HSE06 hybrid DFT run on cubic Sr₂NiIrO₆ (Fm-3m, no. 225) finished: sizes of the largest moments within atomic spheres (Ni) = 1.74 μB, sizes of the largest moments within atomic spheres (Ir) = 1.25 μB, sizes of the largest moments within atomic spheres (O) = 0.21 μB
r²SCAN+rVV10 run on tetragonal Sr₂ZnBi₅ (I4mm, no. 107) finished: volume = 31.0 Å³ per atom
r2SCAN meta-GGA run on orthorhombic RbCuNpS₃ (Cmcm, no. 63) finished: bulk modulus = 36 GPa
r²SCAN+rVV10 run on monoclinic FrCeAgTe₃ (P2₁/m, no. 11) finished: net moment = 0.00 μB per atom
r2SCAN meta-GGA run on tetragonal Y₄AuZn₃ (P4/mmm, no. 123) finished: mean Bader charge (Y) = 1.55 e, mean Bader charge (Au) = -1.85 e, mean Bader charge (Zn) = -1.45 e
r²SCAN+rVV10 run on tetragonal CuGa₄AlTe₈ (P-42m, no. 111) finished: electron mass (in the ab plane) = 0.40 m_e, electron mass (along c) = 0.26 m_e
HSE06 hybrid DFT run on rhombohedral NaAgMn₂Cl₆ (R3, no. 146) finished: sizes of the largest moments within atomic spheres (Mn) = 4.50 μB
r²SCAN+rVV10 run on La4PtPS2 (P2/m) finished: mean interband ε2 from 800 to 2500 nm = 16
r2SCAN meta-GGA run on orthorhombic MnB₄ (Immm, no. 71) finished: states at the Fermi level per eV per atom of its element (Mn 3d) = 0.18, states at the Fermi level per eV per atom of its element (B 2p) = 0.026
r2SCAN meta-GGA run on hexagonal Sc₃Au₂In₃ (P-62m, no. 189) finished: energy of formation = -0.71 eV per atom
r²SCAN+rVV10 shifted to the HSE06 gap run on monoclinic C₁₀H₇N₃S₂ (P2₁/m, no. 11) finished: refractive index at long wavelengths = 1.88, electronic permittivity = 3.52, refractive index at 589 nm = 1.94, birefringence at long wavelengths = 0.385, birefringence at 589 nm = 0.433, Abbe number = 19
r2SCAN meta-GGA run on tetragonal CaZrCu₂ (P4/mmm, no. 123) finished: resistivity times mean free path along worst axis = 39.1 ×10⁻¹⁶ Ω m²
r²SCAN+rVV10 run on orthorhombic CsCuBrCl (Cmcm, no. 63) finished: energy of formation = -1.35 eV per atom
r²SCAN+U run on Na2MnCr2O6 (C2/m) finished: mean Bader charge (Na) = 0.88 e, mean Bader charge (Mn) = 1.97 e, mean Bader charge (Cr) = 1.83 e, mean Bader charge (O) = -1.23 e
r²SCAN+U run on triclinic K₂CdNp₃O₁₂ (P-1, no. 2) finished: mean Bader basin volume (K) = 22.1 Å³, mean Bader basin volume (Cd) = 14.4 Å³, mean Bader basin volume (Np) = 13.8 Å³, mean Bader basin volume (O) = 16.7 Å³
r2SCAN meta-GGA run on tetragonal Sc₄ZrNi₅ (P4/mmm, no. 123) finished: interband ε2 (0.5 eV) = 29, interband ε2 (0.75 eV) = 17, interband ε2 (1 eV) = 16, interband ε2 (1.25 eV) = 11, interband ε2 (1.5 eV) = 7.5, interband ε2 (2 eV) = 8.4
r2SCAN meta-GGA run on monoclinic Ca₂AgTaO₆ (P2₁/m, no. 11) finished: bulk modulus = 115 GPa
r2SCAN meta-GGA run on AlB2-type DyGa₂ finished: mean Bader basin volume (Dy) = 18.1 Å³, mean Bader basin volume (Ga) = 21.8 Å³
r²SCAN+rVV10 run on monoclinic Rb₂BaCaCl₆ (P2₁/c, no. 14) finished: nearest neighbours (Ca–Cl) = 2.72 Å, nearest neighbours (Ba–Cl) = 3.01 Å, nearest neighbours (Rb–Cl) = 3.25 Å
r2SCAN meta-GGA run on rhombohedral Na₄BiPu₃S₈ (R-3m, no. 166) finished: electron mass (in the ab plane) = 8.5 m_e, electron mass (along c) = 33 m_e
r2SCAN meta-GGA run on orthorhombic FeRh₄Pt₅ (Pmmm, no. 47) finished: nearest neighbours (Pt–Pt) = 2.67 Å, nearest neighbours (Fe–Pt) = 2.72 Å, nearest neighbours (Fe–Rh) = 2.72 Å, nearest neighbours (Rh–Rh) = 2.73 Å
r²SCAN+U run on triclinic LiV₃O₃F₇ (P1, no. 1) finished: other spins edge below the valence band top = 0.27 eV, other spins edge above the conduction band bottom = 0.01 eV
r²SCAN+rVV10 run on tetragonal ScSbTe (I4/mmm, no. 139) finished: states at the Fermi level per eV per atom of its element (Sc 3d) = 0.083, states at the Fermi level per eV per atom of its element (Sb 5s) = 0.016, states at the Fermi level per eV per atom of its element (Sb 5p) = 0.13, states at the Fermi level per eV per atom of its element (Te 5s) = 0.001, states at the Fermi level per eV per atom of its element (Te 5p) = 0.089
r2SCAN meta-GGA run on hexagonal NaGaSiO₄ (P6₃, no. 173) finished: bulk over shear modulus = 1.54, longitudinal sound speed = 5.45 km/s, transverse sound speed = 3.22 km/s, mean sound speed = 3.57 km/s, Debye temperature = 452 K, minimum lattice thermal conductivity = 1.2 W/(m K)
r²SCAN+rVV10 shifted to the HSE06 gap run on monoclinic CsKZn₂Cl₆ (C2/c, no. 15) finished: onset of direct absorption at 1 per μm = 5.87 eV, calculated onset above band gap = 0.07 eV, onset of direct absorption at 10 per μm = 6.47 eV, direct absorption at 589 nm = 0.00 per μm, efficiency of an ideal solar cell 0.5 μm thick by direct absorption = 0.0 %
r2SCAN meta-GGA run on tetragonal BaZn₂Sn₂O₇ (I4/mmm, no. 139) finished: electrons per atom (filled shells, Sn 5p) = 0.9, band centre from the valence band top (filled shells, Sn 5p) = -4.25 eV, electrons per atom (filled shells, O 2p) = 5.2, band centre from the valence band top (filled shells, O 2p) = -2.43 eV
r²SCAN shifted to the HSE06 gap + spin-orbit coupling run on TlMgAlCl6 (P312) finished: refractive index at 589 nm (across c) = 1.80, refractive index at 589 nm (along c) = 1.83
r²SCAN+rVV10 run on C9H6BrClS (P21/c) finished: volume = 12.2 Å³ per atom
r2SCAN meta-GGA run on tetragonal Ca₂TiPt₇P₃ (I-4m2, no. 119) finished: states at the Fermi level per eV per atom of its element (Ca 3d) = 0.19, states at the Fermi level per eV per atom of its element (Ti 3d) = 1.03, states at the Fermi level per eV per atom of its element (Pt 5d) = 0.34, states at the Fermi level per eV per atom of its element (P 3p) = 0.33
r²SCAN+U run on K4U3NbO12 (Im-3m) finished: energy above hull = 22 meV/atom, density = 6.33 g/cm³
r2SCAN meta-GGA run on tetragonal Ti₂PdCu₂ (P4/nmm, no. 129) finished: mean interband ε2 from 800 to 2500 nm = 33
r²SCAN+rVV10 shifted to the HSE06 gap run on orthorhombic PaTl₃Po₄ (Cmmm, no. 65) finished: calculated onset above band gap = 0.47 eV, onset of direct absorption at 10 per μm = 1.74 eV, direct absorption at 589 nm = 17 per μm, efficiency of an ideal solar cell 0.5 μm thick by direct absorption = 12.1 %